First-principles data

According to DFT-r2SCAN, BaSr3Al8 intermetallic (R3m) has a principal component of the electric field gradient at the barium site of -0.52 ×10²¹ V/m², a (Vxx − Vyy)/Vzz at the Ba site of 0.00, a Ba NQCC (absolute value) of 2.98 MHz and a highest nuclear quadrupole resonance frequency of barium of 1.49 MHz.

According to r2SCAN+rVV10, CrGeSe3 (P21/m) has a K/μ of 1.75, a speed of longitudinal sound waves of 3.57 km/s, a vt of 2.03 km/s, an average acoustic velocity of 2.26 km/s, a characteristic Debye temperature Θ of 241 K and a κph,min of 0.55 W/(m·K).